VPtS₂Se₂ (C2/m), ultrathin sheet, 2L by LDA (remark: doubtful) => work function φ 5.68 eV
Nb3Ir4Zn (P4/mmm), (110) surface, 10.1 Å film by r2SCAN => work function φ 4.49 eV
La₆RhCo₂ (P3̄1m), (112̄0) surface plane, d_slab = 10.4 Å by HISS => work function φ 2.61 eV
TaRuAu (I4mm), (1 1 0) surface plane, d_slab = 9.3 Å by WC => work function φ 4.95 eV
Co₄GaSe₈ (F4̄3m), (0 0 1) surface plane, d_slab = 10.0 Å by PBEsol => work function φ 5.04 eV
VPdTe₄, Cr-for-vanadium substitution in a sheet, 1 in every 6 substituted by PBEsol (remark: doubtful) => work function φ 4.50 eV
Ta₂Rh₃ (Fdd2), (0 1 0) surface plane, d_slab = 9.8 Å by r2SCAN => work function φ 4.55 eV
ZrTiAg (P4/nmm), (1 0 0) surface plane, d_slab = 10.4 Å by LDA => work function φ 3.21 eV